Crystal  System  Method  Remark  Thermodynamic transition level ε(+1/0) relative to the β-Ga2O3 VBM [eV]
interstitial O near the interface of non-crystalline Al2O3 on β-Ga2O3(-201)  0.7 Å into the β-Ga2O3 from interface 1, bonded to 1 Al + 1 Ga + 1 O at charge +1, bonded to 3 Al at charge -2  r2SCAN meta-GGA  one site in one model; the same calculation in HSE06 missed its lab check  0.49